{"compound": "MgZrIrIn (110)", "space_group": "F-43m, #216", "system": "9.3-Å-thick slab", "method": "TPSS", "remark": "doubtful: it includes the strain energy of another functional's geometry", "surface energy σ [J m-2]": 1.62}
{"compound": "MgZn2Te3 (100)", "space_group": "I-4m2, #119", "system": "8.7-Å-thick slab", "method": "DFT (PBEsol)", "surface energy σ [J m-2]": 0.33}
{"compound": "MgCd3S2Se2 (11-20)", "space_group": "R3m, #160", "system": "10.5-Å-thick slab", "method": "HSE03", "remark": "doubtful: it includes the strain energy of another functional's geometry", "surface energy σ [J m-2]": 0.37}
{"compound": "SrLaCo (100)", "space_group": "Cmcm, #63", "system": "3.9-Å-thick slab", "method": "DFT (r2SCAN)", "remark": "doubtful: a label or description may not fit the structure that was computed", "surface energy σ [J m-2]": 0.58}
{"compound": "Ta3Mo8 (110)", "space_group": "C2/m, #12", "system": "8.3-Å-thick slab", "method": "rev-vdW-DF2", "remark": "doubtful: it includes the strain energy of another functional's geometry", "surface energy σ [J m-2]": 3.49}
{"compound": "YNi2Zn4", "space_group": "P42/mnm", "system": "(001) surface, 10.1 Å film", "method": "DFT-LDA", "remark": "doubtful: it includes the strain energy of another functional's geometry", "surface energy σ [J m-2]": 1.68}
{"compound": "Ti3Te (111)", "space_group": "Pm-3m, #221", "system": "9.4-Å-thick slab", "method": "DFT-LDA", "remark": "doubtful: it includes the strain energy of another functional's geometry", "surface energy σ [J m-2]": 1.50}
{"compound": "Zr4WZn3 (110)", "space_group": "P4/mmm, #123", "system": "4.7-Å-thick slab", "method": "hybrid DFT (HSE06)", "remark": "doubtful: it includes the strain energy of another functional's geometry", "surface energy σ [J m-2]": 1.89}
{"compound": "Ti4Ta4W3", "space_group": "C2/m", "system": "(110) surface, 8.9 Å film", "method": "DFT (PBEsol)", "surface energy σ [J m-2]": 2.72}
{"compound": "TiMo6 (100)", "space_group": "Fmmm, #69", "system": "7.8-Å-thick slab", "method": "DFT-LDA", "remark": "doubtful: it includes the strain energy of another functional's geometry", "surface energy σ [J m-2]": 3.61}
{"compound": "VO2(R)", "system": "(100) facet, 6.8-Å-thick slab", "method": "DFT (r2SCAN)", "surface energy σ [J m-2]": 0.84}
{"compound": "Hf3TiBi2P2 (11-20)", "space_group": "P3m1, #156", "system": "9.4-Å-thick slab", "method": "DFT-LDA", "remark": "doubtful: it includes the strain energy of another functional's geometry", "surface energy σ [J m-2]": 1.83}
{"compound": "Hf2TaC2N", "space_group": "P3m1", "system": "(11-20) surface, 4.8 Å film", "method": "MACE-MPA-0 (machine-learned potential)", "surface energy σ [J m-2]": 2.92}
{"compound": "ScTiNi2", "space_group": "P4/mmm", "system": "(110) surface, 8.5 Å film", "method": "DFT-LDA", "remark": "doubtful: it includes the strain energy of another functional's geometry", "surface energy σ [J m-2]": 1.72}
{"compound": "Ba2MgSeO6 (110)", "space_group": "Fm-3m, #225", "system": "11.2-Å-thick slab", "method": "hybrid DFT (HSE06)", "surface energy σ [J m-2]": 1.11}
{"compound": "CoNiCu4", "space_group": "P3m1", "system": "(11-20) surface, 7.5 Å film", "method": "BEEF-vdW", "remark": "doubtful: it includes the strain energy of another functional's geometry", "surface energy σ [J m-2]": 1.74}
{"compound": "Ta6V7", "space_group": "R-3m", "system": "(10-11) surface, 12.8 Å film", "method": "PET-OMat-S (machine-learned potential)", "surface energy σ [J m-2]": 2.55}
{"compound": "RbGdO2 (11-20)", "space_group": "R-3m, #166", "system": "7.0-Å-thick slab", "method": "CHGNet 0.3.0 (machine-learned potential)", "surface energy σ [J m-2]": 0.59}
{"compound": "Ru5Pt2 (010)", "space_group": "Immm, #71", "system": "7.6-Å-thick slab", "method": "DFT (PBEsol)", "surface energy σ [J m-2]": 3.06}
{"compound": "SrPtZn (10-10)", "space_group": "P-62m, #189", "system": "12.5-Å-thick slab", "method": "DFT (r2SCAN)", "surface energy σ [J m-2]": 0.86}
{"compound": "Heusler ZrCo2Al (110)", "system": "4.2-Å-thick slab", "method": "EAM (force field)", "surface energy σ [J m-2]": 1.72}
{"compound": "Al2O3 (10-10)", "space_group": "P63/mmc, #194", "system": "5.2-Å-thick slab", "method": "r²SCAN+D3(BJ)", "surface energy σ [J m-2]": 1.64, "observed": "Al2O3 (phase not stated): mean surface energy 0.905 J/m² (polycrystal)"}
{"compound": "KCl3", "space_group": "P-1", "system": "(001) surface, 7.6 Å film", "method": "MACE-MPA-0 (machine-learned potential)", "surface energy σ [J m-2]": 0.01}
{"compound": "BaRu2O8 (110)", "space_group": "C2/m, #12", "system": "9.4-Å-thick slab", "method": "DFT-LDA", "remark": "doubtful: it includes the strain energy of another functional's geometry", "surface energy σ [J m-2]": 0.23}